Computed values

substitutional Ru on Ni sites at the (111) twin boundary of MnP-type NiSi, most compressed Ni substitutional site, solute coverage 1/1.14 nm⁻² by DFT-r2SCAN (remark: not checked against measurements) -> energy change on moving the solute from a substitutional site in bulk NiSi to the segregation site 0.17 eV